Calculated properties

r2SCAN meta-GGA gives BaFeGe2O6 [I4/mmm, #139] a net spin moment of 0.0 μB/atom.
GGA-PBE gives Li2MnAs [F-43m] a net spin moment of 1.0 μB/atom.
r²SCAN+U gives FeTcO4 [C2/m] a net spin moment of 0.7 μB/atom.
r²SCAN+rVV10 predicts that Hg4AsI [P4/nbm, #125] has a net spin moment of 0.0 μB/atom.